Calculated properties

At the HSE06 level, Sr4PdIr2O9 (P1) shows a calculated energy gap of 1.63 eV. According to r2SCAN+U, RbUMoO6 (Imma) has a magnitude of the Mo spin magnetic moment with spin-orbit coupling of 0.51 Bohr magnetons and a total spin magnetic moment with spin-orbit coupling of 0.99 μB per formula unit. According to r2SCAN shifted to the HSE06 gap, Cm(CN2)Cl (P21/m) has a photon energy at which the direct absorption coefficient reaches 1 μm⁻¹ of 4.94 eV, a calculated energy difference ΔE (absorption onset minus band gap) of 0.27 eV, a photon energy at which the direct absorption coefficient reaches 10 μm⁻¹ of 5.02 eV, a direct optical absorption coefficient α at λ = 589 nm of 0.00 per μm and an ideal PCE at 0.5 μm absorber thickness (direct transitions only) of 0.0 %. At the r²SCAN level, Rb4Zn2SnGe (Amm2, #38) shows an energy spacing of the two uppermost valence bands of 0.58 eV. At the r2SCAN+rVV10 shifted to the HSE06 gap level, Ba4As2O (I4mm, #107) shows an ordinary refractive index at 589 nm of 3.12 and a refractive index along the c axis at 589 nm of 3.35. At the r²SCAN level, MgGa6Al2 (C2/c, #15) shows a calculated energy gap of 0.00 eV. According to r²SCAN, NaLiUSe3 (C2/m, #12) has an E_f of -1.54 eV atom⁻¹. At the r²SCAN level, Cs3Nb5O14 (P31m, #157) shows a m_e* of 1.60 m0. At the r²SCAN level, TlSrO2Cl (P21/m) shows an effective mass of holes in the b direction of 2.4 m0 and a hole mass 2° off the c-axis of 5.0 m0. According to r2SCAN+rVV10, PdRhSe4 (P2/m, #10) has a C11 of 74.8 GPa, a C12 of 40.3 GPa, a C13 of 40.1 GPa, a C22 of 151 GPa, a C23 of 57.1 GPa and a C33 of 161 GPa. According to r²SCAN, MgZn10In (Pmmm, #47) has a magnesium electric field gradient (V_zz) of 0.63 ×10²¹ V/m², a quadrupole asymmetry parameter for magnesium of 0.15, an absolute value of the nuclear quadrupole coupling constant of magnesium of 3.02 MHz, a position of the highest-frequency peak in the magnesium NQR spectrum of 0.903 MHz, an indium electric field gradient (V_zz) of 4.74 ×10²¹ V/m² and a quadrupole asymmetry parameter for indium of 0.12. At the r2SCAN+rVV10 level, Na2AgInI6 (R3, #146) shows an E_f of -0.86 eV atom⁻¹. According to r²SCAN, Y5In3 (P63/mcm) has a (ρλ)_max (worst transport axis) of 34.5 ×10⁻¹⁶ Ω m². At the HSE06 level, Ba3Sb2P (P-62m, #189) shows a calculated direct band gap of 1.27 eV, a calculated band gap in the presence of spin-orbit coupling of 0.64 eV and a calculated smallest direct gap including spin–orbit coupling (SOC) of 1.18 eV. At the r2SCAN+rVV10 level, C18H8BrCl2F3N4 (P-1, #2) shows a mean atomic volume of 12.0 Å³/atom. According to r²SCAN, V6MnGa5 (Cmmm, #65) has a manganese electric field gradient (V_zz) of -6.20 ×10²¹ V/m², a quadrupole asymmetry parameter for manganese of 0.01, an absolute value of the nuclear quadrupole coupling constant of manganese of 49.4 MHz and a position of the highest-frequency peak in the manganese NQR spectrum of 14.8 MHz.